Computed values

Task: estimate the r2SCAN+U result for Ca2Fe3O8 (P-1).
Answer: elastic constant C45 -2.9 GPa, elastic constant C46 4.1 GPa and elastic constant C56 -4.8 GPa

Q: What does r2SCAN give for Zn3InGaO6 (Cm)?
A: The elastic constant C11 is 214 GPa, the elastic constant C12 is 124 GPa, the elastic constant C13 is 122 GPa, the elastic constant C22 is 248 GPa, the elastic constant C23 is 139 GPa and the elastic constant C33 is 241 GPa.

Task: estimate the r2SCAN result for NaBaP3O9 (P2_12_12_1).
Answer: elastic constant C11 52.4 GPa, elastic constant C12 30.1 GPa, elastic constant C13 18.8 GPa, elastic constant C22 74.2 GPa, elastic constant C23 21.3 GPa and elastic constant C33 86.7 GPa

Task: estimate the r2SCAN+rVV10 result for BaMn2Bi2 (I4/mmm).
Answer: elastic constant C11 77.6 GPa, elastic constant C12 15.0 GPa, elastic constant C13 28.5 GPa, elastic constant C33 58.3 GPa, elastic constant C44 16.5 GPa and elastic constant C66 19.4 GPa

Q: What does r2SCAN give for MnHC2O3 (P2_1/c)?
A: The elastic constant C46 is 2.3 GPa.

Task: estimate the r2SCAN+rVV10 result for Mn2TiSe3 (Pm).
Answer: elastic constant C44 20.2 GPa, elastic constant C55 23.6 GPa, elastic constant C66 20.6 GPa, elastic constant C15 0.4 GPa, elastic constant C25 3.1 GPa and elastic constant C35 8.5 GPa

Q: What does r2SCAN give for HfCr6P4 (P-6m2)?
A: The elastic constant C11 is 261 GPa, the elastic constant C12 is 43.9 GPa, the elastic constant C13 is 86.9 GPa, the elastic constant C33 is 264 GPa and the elastic constant C44 is 122 GPa.

Q: What does r2SCAN give for Ho2S3 (Pnma)?
A: The elastic constant C11 is 164 GPa, the elastic constant C12 is 51.7 GPa, the elastic constant C13 is 68.0 GPa, the elastic constant C22 is 172 GPa, the elastic constant C23 is 53.2 GPa and the elastic constant C33 is 115 GPa.